Calculated properties

With DFT (PBEsol), we obtain for AlB2-type niobium diboride (P6/mmm) (ε_biax = +1.2% in the (0001) plane) a min. optical phonon freq. at Γ (imag. as negative) of 426.8 cm-1.
Calculations on Fe4OF7 (Pc) with PBE+U yield an atomic volume of 12 Å^3/atom.